compound  symmetry  theory  electronic specific heat coefficient γ [mJ/(mol K²)]
trigonal Ti3NbAl2  No. 164  PBEsol with the coupling to phonons  26.46